In the lab, SiC (phase not stated) shows a band gap of 3.2 eV. We ran HSE06@PBE on hexagonal SiC (space group P-6m2, No. 187) and found that its calculated band gap is 1.56 eV.